Computed values

Within HSE06, a Hf self-interstitial (Hf_i) in m-hafnium oxide (total spin moment of 0 μB in the +2 charge state and 1 μB in the +1 charge state) (remark: a lower electronic state was found; such values missed their lab check) is found to have a reorganization energy in charge state +2, from the optimized geometry of charge state +1 of 0.80 eV, a Huang–Rhys factor S for relaxation in charge state +2 from the geometry of charge state +1 of 23, an effective phonon energy ħΩ in charge state +2, along the +2/+1 configuration coordinate of 27 meV, a reorganization energy in charge state +1, from the optimized geometry of charge state +2 of 0.78 eV, a Huang–Rhys factor S for relaxation in charge state +1 from the geometry of charge state +2 of 22 and an effective phonon energy ħΩ in charge state +1, along the +2/+1 configuration coordinate of 27 meV.